Computed values

## calcium gallium arsenide CaGa2As2 (P63/mmc, No. 194), Sn_{As} defect, in the growth that favours it most
r2SCAN with HSE06 band edges results
midgap formation energy: 0.33 eV